formula  space group  method  result
CsRb(SeH)2  Pm  r²SCAN+rVV10  energy above hull 34 meV/atom; cohesive energy 2.78 eV/atom; density 3.44 g/cm³
KCdB3O6  C2/c  r2SCAN  field gradient Vzz (K) 2.18 ×10²¹ V/m²; field gradient's asymmetry (K) 0.32; quadrupole coupling size (K) 3.18 MHz; highest NQR line (K) 1.62 MHz; field gradient Vzz (Cd) 6.07 ×10²¹ V/m²; field gradient's asymmetry (Cd) 0.97